Co₈Si (I4/mmm, #139)
functional: DFT (r2SCAN)
Si local moment: -0.05 μ_B

FeCr₂Te₄ (C2/m, #12)
functional: hybrid DFT (HSE06)
computed energy gap: 0.0 eV

Ba₂NiPd₃Sn₄ (P-4m2, #115)
functional: DFT (r2SCAN)
(ρλ)_max (worst transport axis): 39.1 ×10⁻¹⁶ Ω m²

BaZr(IO3)6 (P-1)
functional: DFT (r2SCAN)
E_f: -1.0 eV per atom